{"compound": "LiSr2C3H", "space_group": "#127", "method": "r2SCAN shifted to the HSE06 gap", "refractive index at long wavelengths": 2.46, "electronic permittivity": 6.07, "refractive index at 589 nm": 2.80, "birefringence at long wavelengths": 0.304, "birefringence at 589 nm": 0.414, "onset of direct absorption at 1 per μm [eV]": 2.37}